With DFT-r2SCAN, we obtain for a (110)-oriented surface of NbAs2 [I4/mmm, #139] (12.0 Å thick film) a density of states within about 0.2 eV of the Fermi level of 0.448 states/eV per atom.

With DFT-PBE, we obtain for SiC [P6_3/mmc, #194] a density of states within about 0.2 eV of the Fermi level of 0.119 states/eV per atom.

With DFT-PBE, we obtain for a (010)-oriented surface of HfTiSi4 [Amm2, #38] (3.6 Å thick film) a density of states within about 0.2 eV of the Fermi level of 0.904 states/eV per atom.

With DFT-PBEsol, we obtain for a (010)-oriented surface of LiB2C4 [Amm2, #38] (3.9 Å thick film) a density of states within about 0.2 eV of the Fermi level of 0.487 states/eV per atom.

Calculations on Hf2TaC3 [Immm, #71] with DFT-r2SCAN yield a density of states within about 0.2 eV of the Fermi level of 0.207 states/eV per atom.

With DFT-PBEsol, we obtain for IrCoSi4 [R-3m, #166] a density of states within about 0.2 eV of the Fermi level of 0.337 states/eV per atom.

Calculations on Sn2GePb [P3m1, #156] with DFT (LDA) yield a density of states within about 0.2 eV of the Fermi level of 0.218 states/eV per atom and a mean Fermi velocity of 4.090 10⁵ m/s.

Calculations on the (111) surface of In [Im-3m] (8.8 Å film) with WC (remark: doubtful) yield a density of states within about 0.2 eV of the Fermi level of 0.435 states/eV per atom.

Calculations on the (010) surface of Ag2CuAl [Cm] (7.4 Å film) with DFT-r2SCAN yield a density of states within about 0.2 eV of the Fermi level of 0.340 states/eV per atom.

With revPBE, we obtain for a (001)-oriented surface of Pd (7.8 Å thick film) a density of states within about 0.2 eV of the Fermi level of 2.157 states/eV per atom.

Calculations on the (110) surface of ZrWTe8 [P422] (9.1 Å film) with DFT-PBE yield a density of states within about 0.2 eV of the Fermi level of 0.431 states/eV per atom.

Calculations on a (100)-oriented slab of Co4Pd3 (~10 Å thick ({211} of the parent cubic lattice), outermost Pd replaced by Ni) with DFT (LDA) yield a density of states within about 0.2 eV of the Fermi level of 1.196 states/eV per atom, a spin polarisation near the Fermi level of -74.42 % and a largest spin moment on one atom of 1.746 μB.

Calculations on a (0001)-oriented surface of NbW4 [R-3m, #166] (13.9 Å thick film) with DFT-PBE yield a density of states within about 0.2 eV of the Fermi level of 0.745 states/eV per atom.

Calculations on HfTaC2 [P4/mmm, #123] with DFT-PBE yield a density of states within about 0.2 eV of the Fermi level of 0.273 states/eV per atom and a mean Fermi velocity of 7.866 10⁵ m/s.

With DFT-r2SCAN, we obtain for RuNiAl2 [P4/mmm, #123] a density of states within about 0.2 eV of the Fermi level of 0.325 states/eV per atom and a mean Fermi velocity of 5.579 10⁵ m/s.

With DFT-PBE, we obtain for the (110) surface of WGeSi [I4mm] (11.6 Å film) a density of states within about 0.2 eV of the Fermi level of 0.627 states/eV per atom.

With r2SCAN+SOC, we obtain for a (11-20)-oriented surface of TaPbS2 [P6_3/mmc, #194] (5.1 Å thick film) (remark: doubtful) a density of states within about 0.2 eV of the Fermi level of 0.286 states/eV per atom.

With PBE+D3(BJ), we obtain for an atomically thin sheet of VPtSSe3 [Pm, #6] (layer number N = 1) a density of states within about 0.2 eV of the Fermi level of 0.442 states/eV per atom, a spin polarisation near the Fermi level of 51.13 % and a largest spin moment on one atom of 1.032 μB.

With DFT-PBEsol, we obtain for a (110)-oriented surface of Heusler Ni2MnSn [Fm-3m, #225] (6.3 Å thick film) a density of states within about 0.2 eV of the Fermi level of 0.598 states/eV per atom, a spin polarisation near the Fermi level of -14.96 % and a largest spin moment on one atom of 3.656 μB.

With DFT (LDA), we obtain for GaAlSb2 [Cm, #8] a density of states within about 0.2 eV of the Fermi level of 0.406 states/eV per atom and a mean Fermi velocity of 8.931 10⁵ m/s.

Calculations on a (100)-oriented slab of TiNiSi2 (~8 Å thick, indexed on the ordered crystal's axes, outermost Ti replaced by Ta) with DFT-r2SCAN yield a density of states within about 0.2 eV of the Fermi level of 0.461 states/eV per atom.

Calculations on a (110)-oriented surface of tetragonal NiZn (9.4 Å thick film) with DFT-PBE yield a density of states within about 0.2 eV of the Fermi level of 0.381 states/eV per atom.

Calculations on a (0001)-oriented surface of ReRu3 [P6_3/mmc, #194] (4.3 Å thick film) with DFT-PBE yield a density of states within about 0.2 eV of the Fermi level of 1.256 states/eV per atom.

Calculations on the (100) surface of ZrTi2O [Cmmm] (11.7 Å film) with DFT-PBEsol yield a density of states within about 0.2 eV of the Fermi level of 0.993 states/eV per atom.

With DFT-PBEsol, we obtain for the (001) surface of CuAl5 [P2/m] (20.0 Å film) a density of states within about 0.2 eV of the Fermi level of 0.373 states/eV per atom.

Calculations on a (11-20)-oriented surface of MoP [P-6m2, #187] (9.6 Å thick film) with DFT-PBE yield a density of states within about 0.2 eV of the Fermi level of 0.899 states/eV per atom.

With rSCAN, we obtain for ScNbGa2 [P4/mmm, #123] a density of states within about 0.2 eV of the Fermi level of 0.602 states/eV per atom and a mean Fermi velocity of 3.063 10⁵ m/s.

With DFT (LDA), we obtain for a (001)-oriented surface of ScGe [Cmcm, #63] (5.6 Å thick film) a density of states within about 0.2 eV of the Fermi level of 1.075 states/eV per atom.

With DFT-r2SCAN, we obtain for a (110)-oriented surface of α-Ca (9.8 Å thick film) a density of states within about 0.2 eV of the Fermi level of 1.248 states/eV per atom.

With DFT-r2SCAN, we obtain for a (11-20)-oriented surface of NiPt [P-6m2, #187] (8.0 Å thick film) a density of states within about 0.2 eV of the Fermi level of 0.856 states/eV per atom, a spin polarisation near the Fermi level of -64.26 % and a largest spin moment on one atom of 1.072 μB.

Calculations on a (001)-oriented surface of TaW6 [C2/m, #12] (7.0 Å thick film) with DFT-PBE yield a density of states within about 0.2 eV of the Fermi level of 0.762 states/eV per atom.

Calculations on a (001)-oriented surface of Mg2Ag [I4/mmm, #139] (20.2 Å thick film) with WC (remark: doubtful: the k-mesh, or the interpolation on it, may be too coarse) yield a density of states within about 0.2 eV of the Fermi level of 0.284 states/eV per atom.